BaPt2Sn2 (P4/nmm) by DFT-r2SCAN → resistivity–mean free path product along the worst axis 46.1 ×10⁻¹⁶ Ω m²